{"compound": "Au5InS4", "space_group": "P-1", "method": "DFT (PBEsol)", "volume per atom [A^3/atom]": 21.5}